First-principles data

InSc2YN4 [#74] was studied in r²SCAN, where its E_form equals -1.56 eV atom⁻¹. Within GGA-PBEsol, ScSi [Pnma] is found to have an E_form of -0.91 eV atom⁻¹. Within MACE-MPA-0 (machine-learned potential), Y2C3N6 [#167] is found to have an E_form of -0.90 eV atom⁻¹. Within vdW-DF3-opt2, GaLaSe2 [#6] (remark: doubtful: it includes the strain energy of another functional's geometry) is found to have an E_form of -1.45 eV atom⁻¹. AgTi3Te6 [#148] was studied in N12 (remark: doubtful: it includes the strain energy of another functional's geometry), where its E_form equals -0.58 eV atom⁻¹. Within HSE, CrK3H6 [#225] is found to have an E_form of -0.26 eV atom⁻¹. Ru2RhAl3 [P4/mmm] was studied in r2SCAN+D3(BJ), where its E_form equals -0.90 eV atom⁻¹. Within LDA, ordered Rb2.5K1.5ThSe4 [#1] (remark: doubtful: it includes the strain energy of another functional's geometry) is found to have an E_form of -1.35 eV atom⁻¹. Within r²SCAN, ScBiTe3 [#160] (remark: doubtful: it includes the strain energy of another functional's geometry) is found to have an E_form of -0.40 eV atom⁻¹. Within PET-OMat-S (machine-learned potential), In4Ga4As3Sb5 [Cm] is found to have an E_form of -0.16 eV atom⁻¹. Within vdW-DF-cx, Ta2FeS6 [#8] is found to have an E_form of -1.11 eV atom⁻¹. Rh6Al2B [Fm-3m] was studied in SCAN+rVV10 (remark: doubtful: it includes the strain energy of another functional's geometry), where its E_form equals -0.61 eV atom⁻¹.